crystal; space group; theory; remark; mean altermagnetic splitting in HSE06 [eV]
Co3 F12 Mn1; C2/c, #15; a study of an altermagnet's splitting in HSE06 (with r²SCAN+U's k-mesh correction); from a coarse k-mesh; 0.160
Mg4 Ni2 O8 Si1; I4/mmm, #139; HSE06; -; 0.072
Cu3 Mo2 O9; P-1, #2; a test of r²SCAN+U's magnetic order (no splitting calculated); not an altermagnet; 0.000
CuWO4 (copper(II) tungstate); I4_1/a, #88; HSE06; -; 0.048